compound, space group, system, method, remark, result
tungsten semicarbide (W2C), P-31m, point defect Os_{W}, PBEsol on r²SCAN geometries, not checked against measurements, solution energy of Os relative to bulk Os and bulk W 1.19 eV
the reaction H2O2* → OOH* + H* on Mo(110) precovered with 2.7 CH2CHCH2 per nm², -, 1.12 nm² cell, r²SCAN+rVV10//rev-vdW-DF2, "the same calculation in rev-vdW-DF2 missed its lab check on clean surfaces' barriers; only an estimate, as no saddle converged; a reactant or product has no intact minimum; the clean surface's value is doubtful", "transition-state destabilisation relative to the clean surface, both energies referenced to the gas (positive = less stable) 0.39 eV"
the reaction CH2CHCH* + O* → CHCHCH* + OH* on Ir(100), -, -, RPBE//rev-vdW-DF2, not checked against measurements, reaction energy with each species adsorbed separately -0.61 eV
alpha-aluminum oxide, -, "La_{Al}-C_{Al} pair, charge 0, spin 1/2, about C1 symmetry, nucleus: Al with 6 O at 1.76 to 2.05 Å, 2.44 Å from the atom with the most spin", DD-PBE0 on HSE06 geometries, -, aluminum-27 nuclear quadrupole coupling eQV_zz/h -8.41 MHz; local spin population from Voronoi analysis 0.003 electrons
lanthanum disilicide (LaSi2), I41/amd, V_{La}-O_{i} pair, RPBE + defect scattering theory, not checked against measurements; probably only metastable against splitting into two defects, "average residual resistivity per at.% over crystal directions, dilute limit 24.6 μΩ cm per at.%"
amorphous HfO2 with 6.7 OH groups/nm², -, "surface Hf atom (bonded to 6 O and H; 3.8 Å below the adsorbate-free surface's top heavy atom; one of 2 alike) beside intact adsorbed BH3, coverage 0.84 per nm²", r²SCAN on r²SCAN+rVV10 geometries, "one small patch, and a learned potential made the glass", "ground-state q_Bader(Hf) 2.58 e; QTAIM charge of Hf in the presence of the core hole, including the hole's charge 2.71 e; spread of the Hf 4f7/2 initial-state shifts across like atoms (highest minus lowest) 0.18 eV"
reaction HfCpCl* → HfCl* + (Cp)* on Si-terminated HfSi(210) (axes b < c < a), -, -, harmonic transition-state theory on optB88-vdW//rev-vdW-DF2, the same calculation in rev-vdW-DF2 missed its lab check on barriers; a much lower path may exist, "log10(k1/s⁻¹), forward step, T = 200 °C -7.0; log10(k1/s⁻¹), forward step, T = 300 °C -3.4; log10(k1/s⁻¹), forward step, T = 400 °C -0.8; log10 of the reverse rate constant in s⁻¹ at 300 °C, per site at unit coverages 9.0"
interstitial-type In defect near the boundary of non-crystalline HfO2 on non-crystalline In3GaZn2O8, -, "1.0 Å into the amorphous HfO2 from interface 1, bonded to 4 O at charge +3, bonded to 1 In + 3 O at charge +1, Fermi level at the VBM of amorphous In3GaZn2O8, against tetragonal In", HSE06, one site in one model; includes a wider rearrangement of the stack; not converged with the cell's size; a hybrid's energy for a metal is a doubtful reference; not checked against measurements, E_f (q = +3) -5.41 eV; E_f (q = +2) -3.27 eV